First-principles data

We ran PBEsol (partly with r2SCAN force constants) + T-matrix and Boltzmann transport on a substitutional La impurity at the C site (LaC) in 4H-carborundum [No. 186] (4H, C(h) site, q = -1, La off-site after relaxation, no phonon-carrier scattering, n_def = 1e20 cm⁻³) (remark: the same calculation in r2SCAN missed its lab check on dopants that give free carriers; the defect's scattering is probably a little low; from a small supercell, whose images affect the defect strongly) and found that its average phonon-defect relaxation rate 1/τ at 2 THz, force-constant change only is 0.61 ns⁻¹, its average phonon-defect relaxation rate 1/τ at 3 THz, force-constant change only is 3.9 ns⁻¹, its average phonon-defect relaxation rate 1/τ at 4 THz, force-constant change only is 17 ns⁻¹, its average phonon-defect relaxation rate 1/τ at 6 THz, force-constant change only is 190 ns⁻¹, its average phonon-defect relaxation rate 1/τ at 8 THz, force-constant change only is 240 ns⁻¹ and its average phonon-defect relaxation rate 1/τ at 12 THz, force-constant change only is 180 ns⁻¹.